First-principles data

TiN (Fm-3m), in tension along [100], other stresses relaxed / DFT-r2SCAN (remark: past the first instability in r2SCAN) / ΔV/V_0 at 10% tensile strain: 6.8 % / ΔV/V_0 at 12.5% tensile strain: 8.5 % / ΔV/V_0 at 15% tensile strain: 10.2 % / ΔV/V_0 at 17.5% tensile strain: 11.9 %